Computed values

Calculations on Fe2O(PO4) (space group C2/c) with hybrid DFT (HSE06) yield a formation energy of -2.06 eV/atom.
With r²SCAN+rVV10, we obtain for Mn3WO6 (space group R-3) a formation energy of -2.15 eV/atom.
As measured, Ga2Te3 (α, F-43m) has a formation enthalpy of -239 kJ/mol, or -0.495 eV/atom. With r²SCAN+rVV10, we obtain for Ga2Te3 (space group Imm2) a formation energy of -0.37 eV/atom.
Calculations on MgSi12O24 (space group P1) (no spin) with DFT (r2SCAN) yield a formation energy of -2.84 eV/atom.
With r²SCAN+rVV10, we obtain for Bi24OsSb7S48 (space group P1) a formation energy of -0.36 eV/atom.
With DFT (r2SCAN), we obtain for Sr2ZnO3 (space group C2/c) a formation energy of -2.54 eV/atom.
With DFT (r2SCAN), we obtain for monoclinic AlGe16O56Y15 (space group Cm) a formation energy of -2.82 eV/atom.
Calculations on rhombohedral CuNi7S16 (space group R-3) with DFT (r2SCAN) yield a formation energy of -0.40 eV/atom.
Calculations on In5Se8 (space group F-43m) (no spin) with r²SCAN+rVV10 yield a formation energy of -0.59 eV/atom.
With DFT (r2SCAN), we obtain for ZnInON (space group Pca21) a formation energy of -0.83 eV/atom.
With DFT (r2SCAN), we obtain for BaCaSn (space group Pnma) a formation energy of -0.83 eV/atom.
Calculations on tetragonal CuMgZr2 (space group P4/mmm) with DFT (r2SCAN) yield a formation energy of 0.00 eV/atom.